Simulation summary

PBEsol ΔSCF on r2SCAN geometries run on TiN(001)–amorphous Al₂O₃–TiN(001) junction, Ti atom (bonded to 5 N at 2.02 to 2.21 Å; 2.2 Å from the defect's centre; in the electrode's outer plane) at an O vacancy (2.2 Å into the amorphous Al2O3 from the electrode's outer plane) in a stack (remark: atoms' shifts narrowly missed their lab check; one small model of the interface; the stack has a lower, rebuilt form) finished: Ti 2p3/2 XPS peak position in binding energy (EF = 0, calibrated to one measured peak) = 455.59 eV, Ti 2p core-level shift relative to the mean binding energy inside the defect-free electrode = -0.02 eV, ΔE_init(Ti 2p) relative to the mean binding energy inside the electrode of the defect-free cell = 0.04 eV, Ti 2p CLS, final-state part (ref. electrode interior mean, no defect) = -0.06 eV
DFT-HSE06 run on beta-Si₃N₄ in P6₃/m, Si_N-Hᵢ pair, on the N site with 3 Si neighbours at a mean 1.74 Å, net spin 1 μB at charge -1 and 0 μB at charge -2, in a metastable form at charge -2 (remark: one charge is never the lowest (negative U); the pair isn't bound at some charges) finished: ε(1−/2−) − Ev = 4.38 eV, Ec − ε(1−/2−) = 1.38 eV
r2SCAN+rVV10 run on a-SiO₂ slab with a surface OH concentration of 4.1 per nm², reaction O-H* + Si3H8 → O-SiH2(SiH3)* + SiH4 (first ligand exchange), 1.45 nm² cell (remark: one patch of a glass that a learned potential made) finished: energy of the slab's highest occupied state with respect to vacuum prior to reaction = -8.14 eV, lowest unoccupied orbital energy of the unreacted slab on the vacuum scale = -1.94 eV, change in outward electric dipole moment per cell on forming the activated complex from the unreacted surface = -0.36 e Å, net charge on the reacting O atom from Hirshfeld population analysis of the transition state = -0.19 e
DFT-HSE06 run on O vacancy with added H near the amorphous Al₂O₃/amorphous SiO₂ interface, 2.6 Å into the amorphous Al2O3 from interface 1 (remark: one site in one model; includes a wider rearrangement of the stack; not checked against measurements) finished: energy gain on capture of a free H atom (positive if bound) without change of the charge state 0 = 2.48 eV
r2SCAN+rVV10 run on a 4-atom Au cluster on monolayer MoSe2, unreacted with the surface (remark: this method missed its lab check; the flat form isn't level) finished: E_upright/heaped − E_flat = -0.94 eV
DFT-HSE06 run on near-interface O interstitial in HfO₂/Si(001), 0.5 Å into the amorphous HfO2 from interface 1, the upper (001) face of Si against HfO2, bonded to 1 Hf + 2 Si at charge 0, bonded to 1 Hf + 1 Si at charge -2 (remark: one site in one model; the defect moves or rebonds away from this site) finished: net spin polarization N↑ − N↓ in charge state 0 = 0.00 μB, length of the shortest bond formed by the O atom, with Si, charge state 0 = 1.684 Å, IAO charge on the oxygen atom (q = 0) = -0.89 e
binary-encounter-Bethe (BEB) theory on G0W0 levels//ωB97X-D3(BJ) run on gaseous PS, name: phosphorus monosulfide (remark: not checked against measurements) finished: total electron-impact ionization cross section at 70 eV = 7.58 Å², total electron-impact ionization cross section at 100 eV = 6.97 Å², total electron-impact ionization cross section at 200 eV = 5.08 Å², total electron-impact ionization cross section at 500 eV = 2.79 Å², total electron-impact ionization cross section at 1000 eV = 1.65 Å²
rev-vdW-DF2//r2SCAN+rVV10 run on GaN (101̄0) slab with every top Ga bonded to one NH₂ and every top N to one H, after swapping 6.1 NH₂/nm² for Br, reaction NH2(surface) + 1/2 Br2(g) → Br(surface) + 1/2 N2(g) + H2(g), 0.99 nm² cell (remark: not checked against measurements) finished: avg. reaction energy, zero to current coverage = -0.42 eV
DFT-r2SCAN run on indium zinc oxide (amorphous, 2 In per 1 Zn), O atom (bonded to 3 In and 1 Zn; 3.24 Å from the defect) at an O vacancy holding two H (charge +2; as one H on metal and a hydroxyl; the missing O was bonded to 4 In; nearest metals In at 2.1 Å, In at 2.3 Å, In at 2.3 Å, In at 2.7 Å and Zn at 3.7 Å) (remark: not checked against measurements; a learned potential made the glass; without the cell's charged background, about 0.2 eV higher per unit of positive charge; with the core hole its sign may differ) finished: initial-state O 1s core-level binding energy shift relative to the O average in the defect-free film = -0.33 eV, change in the atom's initial-state O 1s binding energy on introducing the defect = 0.05 eV
r2SCAN on r2SCAN+rVV10 geometries run on HfSiO₄ with an amorphous structure, reaction Hf-O + CH3OH → Hf-OCH3 + H-O of one molecule with one Hf-O bond, at one 2.11 Å bond picked as typical, with the attacked Hf bonded to 6 O, and the leaving O to 1 Si and 2 Hf at angles of 92° and 135° to the bond (remark: the same calculation in r2SCAN+rVV10 missed its lab check on reaction energies; a learned potential made the glass; other bonds change too; the search is unsure in glasses with a metal; the attacked bond doesn't fully break) finished: E(product) − E(empty glass) − E(free molecule) = 1.77 eV
r2SCAN with half a core hole run on amorphous In-Ga-Zn-O (In:Ga:Zn = 1:4:1), O atom (neighbours Ga at 1.85 Å (which has 4 O), Ga at 1.90 Å (5 O), In at 2.12 Å (6 O); 3.77 Å from the defect) at an O vacancy (charge +2; the missing O was bonded to 2 Ga and 1 Zn; nearest metals Zn at 2.0 Å, Ga at 2.4 Å, Ga at 3.0 Å, Zn at 3.5 Å and In at 3.6 Å), 1 eV broadening, energy scale calibrated to ZnO's measured peak (remark: such values missed their lab check; a learned potential made the glass) finished: E_onset (O K-edge, σ = 0.25 Mb) = 532.16 eV, O K-edge XAS centroid (528–548 eV) = 539.52 eV, O K-edge XAS peak position (1st of 3 peaks) = 534.1 eV, O K-edge photoabsorption peak location (no. 2 of 3) = 537.7 eV, O K-edge absorption peak energy (3rd of 3 peaks) = 540.4 eV
rev-vdW-DF2 run on loss of one H atom from adsorbed CH₃OH to the Ir(211) surface, leaving CH₃O* and H*, at a CO precoverage of 9.1 per nm², 1.09 nm² cell (remark: this method missed its lab check on clean surfaces' barriers; any barrier to entering the layer is left out) finished: transition-state energy referenced to the vapor-phase reactant = 0.17 eV